Fe7Ga in #139
functional: r2SCAN, Reuss's bound at 300 K
B_R (300 K, r2SCAN): 155.8 GPa